Calculations on a Sn(101) contact to 1L ZrSe2 with r2SCAN+rVV10 yield a work of adhesion W_adh for rigid separation of 0.467 J/m², an interfacial spacing of 3.006 angstrom, a contact work function of 4.161 eV and a vacuum level change (sheet-covered minus bare surface) of 0.950 eV.